GGA-PBEsol gives randomly placed Zr atoms on Si sites in orthorhombic nickel monosilicide [Pnma] (12.0 defects per 100 lattice sites, i.e. 24% of the Si sublattice) (remark: the lattice partly rebuilt itself on relaxing; a cell changed shape, which a film might not allow; not fully relaxed) a minimum Zr–Zr nearest-neighbor distance of 3.05 Å, a minimum Zr–Si nearest-neighbor distance of 2.62 Å, a minimum Zr–Ni nearest-neighbor distance of 2.42 Å, a minimum Si–Si nearest-neighbor distance of 2.37 Å, a minimum Si–Ni nearest-neighbor distance of 2.14 Å and a minimum Ni–Ni nearest-neighbor distance of 2.32 Å.